- ScCu$_2$InO$_4$ [P$\bar{3}$m1]: r2SCAN lowest q = 0 optical phonon frequency ν$_{opt}$ (minus sign if imaginary) 43.79 cm^-1
- Hf$_2$ZrSnO$_8$ [R3m]: MACE-MPA-0 (machine-learned potential) lowest q = 0 optical phonon frequency ν$_{opt}$ (minus sign if imaginary) 83.35 cm^-1
- CsPbBr$_2$I [P4/mmm]: PBE+D3 lowest q = 0 optical phonon frequency ν$_{opt}$ (minus sign if imaginary) 15.13 cm^-1
- Cs2TeI6 [Fm-3m]: PBEsol lowest q = 0 optical phonon frequency ν$_{opt}$ (minus sign if imaginary) 12.66 cm^-1, mean electronic dielectric constant ε$_∞$ 5.944, directionally averaged long-wavelength refractive index 2.438, optical birefringence (extraordinary minus ordinary) 0.000
- RhCo2Ni [P3m1]: MACE-MPA-0 (machine-learned potential) lowest q = 0 optical phonon frequency ν$_{opt}$ (minus sign if imaginary) 100.7 cm^-1
- TiTa2Al9 [Fmmm], +1.5% biaxial strain in the (001) plane, other dimensions held: PBEsol lowest q = 0 optical phonon frequency ν$_{opt}$ (minus sign if imaginary) 96.05 cm^-1
- Pb$_3$Zr$_2$O$_7$ [I4/mmm]: r2SCAN+rVV10 lowest q = 0 optical phonon frequency ν$_{opt}$ (minus sign if imaginary) -111.0 cm^-1
- BiBr [C2/m], in the BiI lattice: rVV10 lowest q = 0 optical phonon frequency ν$_{opt}$ (minus sign if imaginary) 15.47 cm^-1
- MgZn$_2$O$_3$ [P$\bar{3}$m1], +1.5% biaxial strain parallel to (0001): PBEsol lowest q = 0 optical phonon frequency ν$_{opt}$ (minus sign if imaginary) 113.4 cm^-1, mean electronic dielectric constant ε$_∞$ 4.540
- ZrCoBi [F-43m], +0.75% uniaxial strain along [110]: PBEsol lowest q = 0 optical phonon frequency ν$_{opt}$ (minus sign if imaginary) 176.6 cm^-1, mean electronic dielectric constant ε$_∞$ 20.17, directionally averaged long-wavelength refractive index 4.491
- Mg3RuC4 [Immm]: PBEsol lowest q = 0 optical phonon frequency ν$_{opt}$ (minus sign if imaginary) -101.8 cm^-1
- ordered W$_{0.5}$Mo$_{0.5}$ [Cmmm], +1.6% axial strain along [001] at fixed cross-section: PBE lowest q = 0 optical phonon frequency ν$_{opt}$ (minus sign if imaginary) 130.4 cm^-1
- MgCdSn$_2$P$_4$ [I$\bar{4}$]: PET-OMat-S (machine-learned potential) lowest q = 0 optical phonon frequency ν$_{opt}$ (minus sign if imaginary) 70.82 cm^-1
- rhombohedral Bi [R-3m], -1.5% biaxial strain in the (0001) plane, other dimensions held: PET-OMat-S (machine-learned potential) lowest q = 0 optical phonon frequency ν$_{opt}$ (minus sign if imaginary) 79.41 cm^-1
- GeSSe, atomically thin sheet: PBE lowest q = 0 optical phonon frequency ν$_{opt}$ (minus sign if imaginary) 124.1 cm^-1
- Ga2AlP3 [Imm2]: PET-OMat-S (machine-learned potential) lowest q = 0 optical phonon frequency ν$_{opt}$ (minus sign if imaginary) 100.6 cm^-1